Simulation summary

rhombohedral AlAu₄Mg₂Y in R3̄m; r²SCAN; electric field gradient (EFG) Vzz at yttrium nuclei: -0.45 ×10²¹ V/m²; ηQ(Y): 0.00; electric field gradient (EFG) Vzz at magnesium nuclei: 0.96 ×10²¹ V/m²; ηQ(Mg): 0.00; Mg quadrupolar coupling constant CQ (absolute value): 4.60 MHz; position of the highest-frequency peak in the magnesium NQR spectrum: 1.38 MHz